CCSD(T) with measured sublimation enthalpies predicts that the reaction Ru(dmpd)2(g) + 3 H2(g) → Ru(s) + 7 C2H4(g) (dmpd: 2,4-dimethylpentadienyl) has a change in enthalpy on reaction, ΔH, at 298 K of 2.30 eV.